DFT results

revPBE predicts that Al2 N1 P1 [R3m] ((0001)-plane biaxial strain: +0.75%) has a volume of 16 Å³/atom.